Simulation summary

formula; space group; system; method; result
Rh; Fm3̄m; substitutional Nb on the Rh site at the 1/2⟨110⟩ 60° dislocation, b = 1/2⟨110⟩, line direction ⟨110⟩, slip plane (111), defect spacing of 8.0 Å along the line; DFT-PBEsol; "nearest-neighbor distance of Nb at the dislocation core 2.63 Å; net charge of Nb at the dislocation core from Löwdin population analysis 0.28 e; distance from the dislocation core center to the most stable site 4.9 Å; excess Voronoi volume of the lowest-energy site, evaluated in the undecorated dislocation core 4.4 %"
Mo; Im3̄m; substitutional Nb (Mo site) at the 1/2⟨111⟩ dislocation of edge character, b = 1/2⟨111⟩, line direction ⟨112⟩, slip plane (110), defect spacing of 7.7 Å along the line; DFT-PBEsol; "nearest-neighbor distance of Nb at the dislocation core 2.69 Å; net charge of Nb at the dislocation core from Löwdin population analysis 0.10 e; distance from the dislocation core center to the most stable site 1.7 Å; excess Voronoi volume of the lowest-energy site, evaluated in the undecorated dislocation core 15.5 %"
Ir; Fm3̄m; substitutional Nb on the Ir site at the 1/2⟨110⟩ 60° dislocation, b = 1/2⟨110⟩, line direction ⟨110⟩, slip plane (111), defect spacing of 8.1 Å along the line; DFT-PBEsol; "bulk value of the shortest Nb bond length 2.68 Å; net charge on the niobium atom from Löwdin population analysis, in the bulk 0.11 e"
Ru; P6₃/mmc; Nb_Ru at the prismatic ⟨a⟩ edge dislocation, slip vector 1/3⟨11-20⟩, slip plane (11̄00), dislocation line parallel to [0001], linear defect density 1 per 8.5 Å; DFT-PBEsol; "bulk value of the shortest Nb bond length 2.66 Å; net charge on the niobium atom from Löwdin population analysis, in the bulk 0.15 e"